First-principles data

With AM05, we obtain for the AsBaCu(0 0 1) surface [P2<sub>1</sub>3, no. 198] (6.6 Å thick film) an electron affinity of 1.57 eV.

Calculations on a bismuth dopant on a germanium site (BiGe) (8-fold site) in Ge<sub>3</sub>La<sub>2</sub>Rh<sub>4</sub>Sc [C222, no. 21] (1-in-9 replacement) with DFT (r2SCAN) yield a density of states within about 0.4 eV of the Fermi level of 0.549 states/eV per atom.

With hybrid DFT (HSE06), we obtain for a neutral P-on-In antisite (site 1 of 3) in In7GaP8 [Fmm2] (32-atom cell) a calculated gap between filled and empty levels of 0.000 eV.

Calculations on Ni<sub>5</sub>Pd [P-6m2, no. 187] with EAM (force field) yield a bulk modulus of 150 GPa.

With DFT (LDA), we obtain for the Cd<sub>3</sub>MgSTe<sub>3</sub>(11-20) surface [R3m, no. 160] (8.9 Å thick film) a calculated smallest direct gap of 1.663 eV.

With MACE-MPA-0 (machine-learned potential), we obtain for AsBa<sub>2</sub>SbY<sub>2</sub> [Cmcm, no. 63] a shear modulus (Hill average) of 17.16 GPa, a Young's modulus (Hill average) of 42.58 GPa, a highest zone-centre vibration of the computed cell of 138.4 cm⁻¹, an energy of mixing from BaYAs and BaYSb in the I4/mmm structure of 8.415 meV/atom, a Poisson's ratio (Hill average) of 0.241 and a longitudinal speed of sound in a polycrystal of 3.096 km/s.

Calculations on the ε-Au<sub>3</sub>In(0 0 1) surface (20.5 Å thick film) with r2SCAN+SOC yield a density of states within about 0.2 eV of the Fermi level of 0.290 states/eV per atom.

Calculations on the AlCu<sub>2</sub>(0 0 1) surface [Cmcm, no. 63] (4.2 Å thick film) with WC yield a work function of 4.77 eV.

Calculations on the Ni<sub>5</sub>Pt<sub>6</sub>Zn(0 0 1) surface [Immm, no. 71] (5.7 Å thick film) with DFT (r2SCAN) (remark: doubtful) yield a net magnetic moment of 0.57 μB/atom.

With DFT (r2SCAN), we obtain for a neutral Zn interstitial in RhZnSn [F-43m] (24-atom cell) a largest shift of a host atom of 0.143 Å.

Calculations on the AlCu<sub>2</sub>FeO<sub>4</sub>(11-20) surface [P-3m1, no. 164] (7.0 Å thick film) with DFT-PBEsol yield a net magnetic moment of 0.32 μB/atom.

Calculations on V5RuFe4 [P4/mmm] with DFT-PBEsol yield a transverse speed of sound in a polycrystal of 2.924 km/s and an elastic Debye temperature of 430.9 K.

Calculations on the In<sub>5</sub>N<sub>4</sub>P(11-20) surface [R3m, no. 160] (7.2 Å thick film) with DFT-PBEsol yield a surface energy of 0.97 J/m2.

Calculations on BeC<sub>4</sub>Mg<sub>3</sub>N<sub>8</sub> [I222, no. 23] with hybrid DFT (HSE06) (remark: doubtful: it includes the strain energy of another functional's geometry) yield an energy of mixing from BeCN2 and MgCN2 in the I-4m2 structure of -2.356 meV/atom.

With PBE0, we obtain for GaMgO<sub>4</sub>Sc [R3m, no. 160] a calculated widest gap near the Fermi level of 5.700 eV and a calculated gap between filled and empty levels of 5.700 eV.

Calculations on a niobium dopant on a scandium site (NbSc) in CoGaIrSc [F-43m, no. 216] (1-in-8 replacement) with DFT-PBEsol yield a substitution energy of 0.83 eV.

With DFT (r2SCAN), we obtain for the AgBiYb(11-20) surface [P6<sub>3</sub>mc, no. 186] (9.6 Å thick film) (remark: 4f levels left out) an electron affinity of 3.77 eV.

With DD-PBE0, we obtain for CaN<sub>6</sub> [Fddd, no. 70] a calculated widest gap near the Fermi level of 6.248 eV and a calculated gap between filled and empty levels of 6.248 eV.

With DFT-PBEsol, we obtain for BaGeNi [P4/nmm, no. 129] (remark: without LO-TO splitting) a highest zone-center phonon frequency of 253 cm-1.

Calculations on the AlCo<sub>8</sub>(1 0 0) surface [I4/mmm, no. 139] (11.1 Å thick film) with r2SCAN+rVV10 (remark: doubtful: it includes the strain energy of another functional's geometry) yield a surface energy of 3.09 J/m2.

Calculations on Br<sub>6</sub>CrLiRb<sub>2</sub> [P-3m1, no. 164] with DFT (LDA) (remark: doubtful: it includes the strain energy of another functional's geometry) yield a formation energy of -1.71 eV/atom.

Calculations on the (110) surface of Ti4Nb3 [I4/mmm] (4.6 Å film) with hybrid DFT (HSE06) yield a calculated band gap of 0.00 eV.

With BEEF-vdW, we obtain for L10 AuCu [P4/mmm, no. 123] a density of states within about 0.4 eV of the Fermi level of 0.297 states/eV per atom.

With hybrid DFT (HSE06), we obtain for the C<sub>4</sub>NbTa<sub>2</sub>Ti(1 1 0) surface [P4/mmm, no. 123] (4.4 Å thick film) (remark: doubtful: it includes the strain energy of another functional's geometry) a surface energy of 1.91 J/m2.

With DFT-PBEsol, we obtain for H substituting for O (3-fold site) in BaSi4O9 [P-6c2] (1 in 18) (remark: doubtful: the moment doesn't fit the electron count, so bands are partly filled on this k-mesh) a calculated widest gap near the Fermi level of 4.309 eV and a calculated gap between filled and empty levels of 0.000 eV.

Calculations on ClHSc [R-3m, no. 166] with HSE06+D3(BJ) yield a density of states within about 0.4 eV of the Fermi level of 0.189 states/eV per atom.

With HSE12s, we obtain for the PdSr<sub>2</sub>(1 0 1) surface [I4/mcm, no. 140] (12.7 Å thick film) a calculated band gap of 0.00 eV.

Calculations on O<sub>3</sub>PbSn [C2/m, no. 12] with revTPSS yield a median energy of the optical transitions of 6.110 eV.

With hybrid DFT (HSE06), we obtain for a neutral Sr interstitial in Sr4SnO6 [R-3c] (44-atom cell) a calculated widest gap near the Fermi level of 2.627 eV and a calculated gap between filled and empty levels of 2.627 eV.

With PET-OMat-S (machine-learned potential), we obtain for Sc2Mn3Al [R-3m] a shear modulus (Hill average) of 55.00 GPa, a Young's modulus (Hill average) of 141.9 GPa, an elastic constant C11 of 205.8 GPa, an elastic constant C12 of 125.3 GPa, an elastic constant C13 of 40.07 GPa and an elastic constant C33 of 204.4 GPa.

Calculations on a neutral Al-on-Ga antisite (site 1 of 2) in Ga2AlP3 [Cc] (48-atom cell) with DFT (r2SCAN) yield a calculated widest gap near the Fermi level of 1.910 eV and a calculated gap between filled and empty levels of 1.910 eV.

Calculations on the AlTi<sub>2</sub>(10-10) surface [P6<sub>3</sub>/mmc, no. 194] (11.7 Å thick film) with DFT (LDA) yield a work function of 3.92 eV.